Computed values

Within PBEsol+D3(BJ), a neutral vacant S site (site 2 of 2) in orthorhombic ordered Mg0.5Hg0.5S (Pmc2_1) (32-site supercell, all Δμ = 0 relative to the elemental phases) (remark: doubtful: it includes the strain energy of another functional's geometry) is found to have a defect formation energy of 3.4 eV.